Pd4Ni2Ge3 [Amm2], Li dopant on a Pd site (site 3 of 3), 25% Li doping
functional: DFT (r2SCAN)
average DOS within approximately ±0.4 eV of the Fermi level: 0.229 states/eV per atom

SnReS4 [P-6m2], Se substituting for S (next to 3 Re), 1 in 16
functional: DFT-LDA
average DOS within approximately ±0.4 eV of the Fermi level: 0.355 states/eV per atom

InBP2 [P3m1]
functional: DFT (r2SCAN)
remark: doubtful: the average over energy may be far from the value at the Fermi level itself, and can even change the other way
average DOS within approximately ±0.4 eV of the Fermi level: 0.077 states/eV per atom

ZrTiAs2 [P-6m2], P dopant on an As site (next to 6 Zr), 1 out of 16
functional: DFT (PBEsol)
average DOS within approximately ±0.4 eV of the Fermi level: 0.426 states/eV per atom